Calculated properties

HSE06 hybrid DFT gives AgIn(BF$_{4}$)$_{2}$ [P$\bar{3}$, No. 147] a calculated lowest direct bandgap of 5.67 eV, a calculated fundamental gap including spin–orbit effects of 4.99 eV and a calculated smallest same-k valence-to-conduction gap with SOC of 5.57 eV.
r2SCAN+U gives Mn$_{12}$O$_{7}$F$_{17}$ [P1, No. 1] a calculated lowest direct bandgap of 0.79 eV.
HSE06 hybrid DFT gives Y2ZnO4 [Fd-3m] a calculated lowest direct bandgap of 4.25 eV and a calculated fundamental gap including spin–orbit effects of 4.24 eV.
HSE06 hybrid DFT gives CrAsSe$_{3}$ [Pnma, No. 62] a calculated lowest direct bandgap of 1.07 eV.